crystal  theory  remark  result
*SiClI2 → *SiI2 + *Cl on NbSi2(10-12) (Si-terminated)  rev-vdW-DF2  -  transition-state Cl–Si bond length for the bond being broken 2.73 angstrom; magnitude of the TS imaginary frequency with the slab atoms held fixed 104 1/cm; net adsorbate charge at the transition state from Bader analysis -0.75 e; zero-point energy correction to the forward activation energy -0.02 eV
SiCl3* → SiCl2* + Cl* step on the Si-terminated IrSi(011) slab (axes b < a < c)  rev-vdW-DF2  -  transition-state Cl–Si bond length for the bond being broken 2.49 angstrom; magnitude of the TS imaginary frequency with the slab atoms held fixed 83 1/cm; net adsorbate charge at the transition state from Bader analysis -0.01 e; zero-point energy correction to the forward activation energy -0.01 eV
ScSi(010) surface reaction cyclo[CH(SiCl3)CHCHCHCH](ad) → cyclo[CH(SiCl2)CHCHCHCH](ad) + Cl(ad) (Sc/Si-terminated, axis convention c < a < b)  rev-vdW-DF2  -  transition-state Cl–Si bond length for the bond being broken 2.18 angstrom; magnitude of the TS imaginary frequency with the slab atoms held fixed 102 1/cm; net adsorbate charge at the transition state from Bader analysis -1.39 e; zero-point energy correction to the forward activation energy 0.03 eV
surface reaction cyclo[CH(SiCl)CHCHCHCH](ads) → cyclo[CH(Si)CHCHCHCH](ads) + Cl(ads) on tetragonal MoSi2(112) (Si termination)  rev-vdW-DF2  the surface itself rearranges  transition-state Cl–Si bond length for the bond being broken 2.84 angstrom; magnitude of the TS imaginary frequency with the slab atoms held fixed 87 1/cm; net adsorbate charge at the transition state from Bader analysis -1.48 e; zero-point energy correction to the forward activation energy -0.02 eV
splitting of chemisorbed SiCl2 into adsorbed SiCl and a chlorine adatom on Si-terminated C54-type TiSi2(111)  rev-vdW-DF2  the saddle has no imaginary mode on a rigid slab; the surface itself rearranges  transition-state Cl–Si bond length for the bond being broken 2.44 angstrom; net adsorbate charge at the transition state from Bader analysis -0.64 e; zero-point energy correction to the forward activation energy -0.02 eV
elementary step cyclo[CH(SiCl2)CHCHCHCH]_ads → cyclo[CH(SiCl)CHCHCHCH]_ads + Cl_ads at the Si-terminated TaSi2(10-12) surface  rev-vdW-DF2  -  transition-state Cl–Si bond length for the bond being broken 2.76 angstrom; magnitude of the TS imaginary frequency with the slab atoms held fixed 128 1/cm; net adsorbate charge at the transition state from Bader analysis -1.84 e; zero-point energy correction to the forward activation energy -0.02 eV
reaction SiHCl2(a) → SiHCl(a) + Cl(a) on RhSi(011) in the MnP structure with Si termination (axes b < a < c)  rev-vdW-DF2  -  transition-state Cl–Si bond length for the bond being broken 2.40 angstrom; magnitude of the TS imaginary frequency with the slab atoms held fixed 28 1/cm; net adsorbate charge at the transition state from Bader analysis -0.10 e; zero-point energy correction to the forward activation energy -0.01 eV